Calculated properties

At the r2SCAN meta-GGA level, an O atom (bonded to 2 Ga and 2 Zn; 3.70 Å from the defect) at interstitial H (charge +1; as a hydroxyl; nearest metals In at 2.3 Å, Zn at 2.4 Å, Zn at 2.4 Å, Ga at 2.7 Å and In at 2.8 Å) in InGaZnO₄ quenched into the amorphous state at 3 K ps⁻¹ (remark: not checked against measurements; a learned potential made the glass; includes a lasting rearrangement of the glass; without the cell's charged background, about 0.2 eV higher per unit of positive charge; with the core hole its sign may differ) shows an O 1s binding energy shift in the initial-state approximation, relative to the O mean in the pristine film of 0.40 eV and an initial-state O 1s core-level binding energy shift relative to the same atom in the defect-free structure of -0.31 eV.

At the HSE06 hybrid DFT level, Se replacing O (SeO) in α-quartz SiO₂ (No. 154) (most stable configuration of each charge state) (remark: the supercell may bias an open shell's anisotropy; not checked against measurements) shows a thermodynamic transition level ε(+1/0) relative to the valence band maximum at a hydrostatic volumetric strain of -1.5% of 2.078 eV, a thermodynamic transition level ε(+1/0) relative to the valence band maximum at a hydrostatic volumetric strain of +1.5% of 2.008 eV, a Fermi level above E_V at which the stable charge state changes between +1 and 0, with -2% biaxial strain in the (001) plane of 2.138 eV, a Fermi level above E_V at which the stable charge state changes between +1 and 0, with +2% biaxial strain in the (001) plane of 1.932 eV, a CTL (+1/0) from the valence band edge at -1% strain, [100] uniaxial loading, most favourable orientation of 2.066 eV and a CTL (+1/0) from the valence band edge at +1% strain, [100] uniaxial loading, most favourable orientation of 2.011 eV.